Computed values

When a Mg_Zn center (site 1 of 4) in IrCoZn6 [Pmm2] (1 in 24) is calculated with HSE, the electronic density of states near the Fermi level (within about 0.4 eV) is 0.324 states/eV per atom.
When a V_As (q = 0) center (site 3 of 5) in In4Ga2PAs5 [Pm] (24-atom cell) is calculated with mBEEF (remark: doubtful), the total spin moment per cell is 0.403 μB and the largest atomic spin magnetic moment is 0.054 μB.
When PbSn4Te5 [I4/m] is calculated with GGA-PBEsol, the calculated VBM–CBM gap is 0.00 eV.
When a Li_Sn center (next to 3 S and 3 Te) in Pb4Sn3S2Te5 [P1] (1 in 6) is calculated with HSE (remark: doubtful: it includes the strain energy of another functional's geometry), the substitutional energy is -1.07 eV.
We ran RPA@PBEsol on Co3SiGe2 [P-3m1] (remark: doubtful: it includes the strain energy of another functional's geometry) and found that its excess enthalpy over a mechanical mixture of Pm-3m CoSi and Pm-3m CoGe is 4.261 meV/atom.
When a V_Pt (q = 0) center in BaPtSn3 [I4mm] (25-atom cell, from the pure elements) is calculated with TM (remark: doubtful: it includes the strain energy of another functional's geometry), the defect formation enthalpy ΔH_f is 1.95 eV.
We ran TASK on Cs2N3Br [P4/mbm] (remark: doubtful) and found that its direction-averaged hole mass m_h (harmonic mean) is 4.291 m₀.
When Sc5In2AlN8 [C222] is calculated with PBEsol0, the calculated largest eigenvalue gap in the neighborhood of the Fermi level is 2.557 eV and the calculated HOMO-LUMO gap is 2.557 eV.